* tetragonal GaRhV₂ (space group I4/mmm): PBEsol volume 13 Å³ per atom
* BaZnInGa2 (space group Imm2): HSE06 (remark: doubtful: it includes the strain energy of another functional's geometry) formation energy -0.4 eV per atom
* monoclinic InPd₇Sb₂As₂(100) surface (space group C2/m), 8.1 Å thick: HSE06 work function 4.5 eV
* orthorhombic calcium metagermanate perovskite, Ge-site As, 1 out of 8: LDA (remark: doubtful: it includes the strain energy of another functional's geometry) substitution energy 2.8 eV
* monoclinic Ga₁₀RhIr₃Ba₂ (space group Cm): HSE06 volume 20 Å³ per atom
* cubic AlCuNiCo (space group F-43m), Al-site Sn, 1 out of 8: PBEsol substitution energy 0.9 eV
* Y2ScInN4 (space group Pmm2): vdW-DF3-opt2 mean electron effective mass 0.26 electron masses
* tetragonal MnMg₃O₄(100) surface (space group I4/mmm), 10.6 Å thick: BEEF-vdW (remark: not the ground state) density of states within about 0.2 eV of the Fermi level 0.036 states/eV per atom, spin polarisation near the Fermi level 52.86 %, largest spin moment on one atom 4.472 μB